Calculated properties

[DFT-r2SCAN] polar o-HfO2 co-doped on the cation sublattice with Y (6.25%) and Ta (6.25%), relaxed lattice parameters and positions (zero stress), one Hf28Y2Ta2O64 SQS, no configurational averaging: average clamped static dielectric constant = 22.4, long-axis (a) static dielectric constant, strain-clamped = 19.8, ε_b at fixed strain (static) = 24.7, polar-axis (c) static dielectric constant, strain-clamped = 22.8
[r2SCAN+rVV10] initially bare Al(110), after adsorbing 6.7 I per nm², reaction HI(g) → I(surface) + 1/2 H2(g), 0.90 nm² cell (remark: this method missed its lab check): mean energy of reaction for building up this coverage from zero = -1.59 eV
[DFT-r2SCAN] MgO (space group Fm-3m), In on Mg's site: number of unpaired electrons in the +1 charge state = 0.0, number of unpaired electrons in the 0 charge state = 1
[optB88-vdW//rev-vdW-DF2] the reaction CH3NCH* → CH2NCH* + H* on Si-terminated NiSi2(111) (remark: not checked against measurements; the surface itself rearranges): reaction energy relative to isolated adsorbed species, without coadsorbate interactions = 0.24 eV